First-principles data

According to r2SCAN+U, CsFe3(SeO3)2F6 [P-3m1, No. 164] has a shear modulus of 27.7 GPa, a Young's modulus of 69.8 GPa, a Poisson ratio of 0.26, a density of 4.03 g/cm³, a hydrostatic bulk modulus of 34.9 GPa and a universal anisotropy index of 2.8.

At the r2SCAN meta-GGA level, CuCoGeS4 [Imma, No. 74] shows a shear modulus of 62.3 GPa, a Young's modulus of 156 GPa, a Poisson ratio of 0.26, a density of 4.70 g/cm³, a hydrostatic bulk modulus of 107 GPa and a universal anisotropy index of 0.31.

At the r2SCAN+rVV10 level, In6IrSe2S [P1, No. 1] shows a shear modulus of 15.4 GPa, a Young's modulus of 41.1 GPa, a Poisson ratio of 0.33, a density of 6.61 g/cm³, a hydrostatic bulk modulus of 37.8 GPa and a universal anisotropy index of 1.0.

At the r2SCAN meta-GGA level, Ru2AuZn9 [P4/mmm, No. 123] shows a shear modulus of 47.3 GPa, a Young's modulus of 127 GPa, a Poisson ratio of 0.35, a density of 9.82 g/cm³, a hydrostatic bulk modulus of 139 GPa and a universal anisotropy index of 1.4.

At the r2SCAN meta-GGA level, Y2CuGe [Amm2] shows a shear modulus of 49.9 GPa, a Young's modulus of 123 GPa, a Poisson ratio of 0.24, a density of 5.77 g/cm³, a hydrostatic bulk modulus of 77.7 GPa and a universal anisotropy index of 0.19.

According to r2SCAN meta-GGA, Ba4AlNbO8 [P21/c] has a shear modulus of 37.4 GPa, a Young's modulus of 97.4 GPa, a Poisson ratio of 0.30, a density of 5.72 g/cm³, a hydrostatic bulk modulus of 80.9 GPa and a universal anisotropy index of 0.36.

According to r2SCAN meta-GGA, La2Pt8B [Amm2, No. 38] has a shear modulus of 61.0 GPa, a Young's modulus of 164 GPa, a Poisson ratio of 0.35, a density of 15.6 g/cm³, a hydrostatic bulk modulus of 177 GPa and a universal anisotropy index of 0.60.

At the r2SCAN meta-GGA level, PtSnO4 [P2/m, No. 10] shows a shear modulus of 87.5 GPa, a Young's modulus of 231 GPa, a Poisson ratio of 0.32, a density of 9.10 g/cm³, a hydrostatic bulk modulus of 202 GPa and a universal anisotropy index of 5.0.